Calculated properties

Calculations on HgNiPr in Cmcm with r2SCAN yield a ρ of 10.03 g/cm³ and a density of states at the Fermi level of 0.71 per eV per atom.
With r2SCAN, we obtain for KIF4 in I4/mcm a ρ of 3.52 g/cm³, an energy relative to competing phases of 0 meV per atom and an atomisation energy per atom of 2.98 eV atom⁻¹.
Calculations on Sc2Ti2O7 in C2/m with G0W0 with the Bethe-Salpeter equation (from r²SCAN) (remark: estimated for the indirect exciton, with the direct one at 4.76 eV) yield a calculated optical energy gap from BSE on top of G0W0 of 4.65 eV.
With r²SCAN+rVV10, we obtain for YAsSe in P4/nmm a cell volume per atom of 22.0 A^3/atom.
Calculations on the (10-10) face of 211 MAX phase AlTi2C with r2SCAN yield a surface energy γ of 2.08 J/m^2.
Calculations on GaMn in R-3m with r2SCAN yield an enthalpy of formation of -0.17 eV atom⁻¹.
Calculations on NbCrB in Pnma with r2SCAN yield a ρ of 7.53 g/cm³, an energy relative to competing phases of 86 meV per atom, an atomisation energy per atom of 5.85 eV atom⁻¹ and a density of states at the Fermi level of 0.40 per eV per atom.
With r2SCAN, we obtain for Cu3K2CsAs2 in R-3m a shear modulus of elasticity of 14.2 GPa and a modulus of elasticity in tension of 36 GPa.